Simulation summary

* Mg5Ta4O15 in P-3c1: r²SCAN formation energy -2.91 eV/atom
* Mn₂Ti₆Hf in #12: r²SCAN surface energy of the lowest termination of the easiest face 1.92 J/m², work function of the lowest termination of the easiest face 3.62 eV
* TbNaP₂S₆ in #2: r²SCAN bulk modulus 29 GPa
* ZrRuH3 in Cmcm: r²SCAN+rVV10 formation energy -0.47 eV/atom
* Ga₆Sr₄O₁₂Te in #217: r²SCAN formation energy -2.39 eV/atom
* Na₃SbSe₃ in #198: r²SCAN+rVV10 magnetic moment 0.00 μB/atom
* WCd₇Hg₈Te₈S₈ in #1: r²SCAN+rVV10 largest atomic moment 0.79 μB, magnetisation 0.02 T
* KCdBr3 in C2/c: r²SCAN+rVV10 formation energy -1.38 eV/atom
* Sn₃Hf₅(11-22) in #193: r²SCAN work function 3.95 eV
* Nd₂LiSi₂(201) in #127: the study of adsorption in HSE06+D4 (starting from r²SCAN's structures) adsorption energy of H by HSE06+D4 -0.79 eV, adsorption energy of CO by HSE06+D4 -1.63 eV, adsorption energy of H less that of CO by HSE06+D4 0.84 eV
* Sc₃PTe₃(001) in #11: r²SCAN (remark: on (001), O next to Sc, H to Sc and Te) barrier to splitting adsorbed H2O in r2SCAN 1.05 eV, barrier to splitting gaseous H2O in r2SCAN 0.20 eV, energy of H2O's fragments side by side in r2SCAN 0.00 eV, transition-state energy for splitting H2O in r2SCAN 0.195 eV
* Sn₃Zr₅N in #193: r²SCAN elongation of the equilibrium shape 1, flatness of the equilibrium shape 1.05, share of the equilibrium shape on its main form of face 43 %, mean surface energy of the equilibrium shape 1.498 J/m², formation energy of a 5 nm particle -0.718 eV per atom, sphericity of the equilibrium shape 0.96
* ZrHfO(012) in #14: r²SCAN surface energy 2.11 J/m2
* ZrCuSiAs-type MnLaAsO, Znᵢ: r²SCAN binding energy of one added Zn atom -3.00 eV, voltage for one added Zn atom -1.50 V, volume that one added Zn atom takes up 21.7 Å³, change of the cell's net moment with one Zn atom added 0.00 μB
* Bi5Pt2O12 in C2/m: r²SCAN formation energy -1.05 eV/atom
* 2H-CuAlO2 in P63/mmc, (10-10) surface: PBEsol ionization potential 4.90 eV
* Nd₂SiS₅ in #14: HSE06 (remark: 4f levels left out) computed band gap 3.30 eV
* Al₂PtCa in #63: r²SCAN magnetic moment 0.00 μB/atom
* VPt₁₅Se₁₆ in #42: r²SCAN (remark: the magnetic order is undecided) largest atomic moment 2.39 μB, magnetisation 0.05 T, lead of parallel spins over the best other order 0.0 meV per magnetic atom
* ordered Ba₀.₅Ca₀.₅TiO₃ in #25: r²SCAN magnetic moment 0.00 μB/atom
* Mn₂CeGe₄O₁₂ in #125, Niᵢ: r²SCAN+U volume that one added Ni atom takes up 20.5 Å³, change of the cell's net moment with one Ni atom added 4 μB
* LuPb2 in I4/mmm, (110) surface: r²SCAN adsorption energy of whole NH3 in r2SCAN -1.13 eV
* post-perovskite magnesium metagermanate, Znᵢ: the study of a defect (r²SCAN, against HSE06's band edges) defect's formation energy in mid-gap, under the growth that favours it 3.95 eV, interstitial's formation energy in mid-gap, from its element 3.17 eV
* ScTaGe in P4/nmm: r²SCAN+rVV10 formation energy -0.68 eV/atom
* W₂InCuO₈ in #15: HSE06 computed band gap 1.69 eV
* Ti₂HfO in #65: r²SCAN+rVV10 formation energy -1.59 eV/atom
* InMg₂AgS₄ in #8: r²SCAN magnetic moment 0.00 μB/atom
* BiIn₈As₇(331) in #216: r²SCAN+rVV10 surface energy 0.76 J/m2
* GaV₂₀Si₄C₇ in #35: r²SCAN shear modulus 171 GPa, Young's modulus 414 GPa
* LiH₅C₃O₄(10-2) in #14: r²SCAN+rVV10 surface energy 0.23 J/m2
* Cu₃NiTi₈ in #123: r²SCAN (remark: the magnetic order is undecided) largest atomic moment 0.25 μB, magnetisation 0.00 T, size of the spin polarisation at Fermi level 0.00 %, lead of parallel spins over the best other order -4 meV per magnetic atom
* WV₄₇N₂₄ in #8: r²SCAN shear modulus 152 GPa, Young's modulus 388 GPa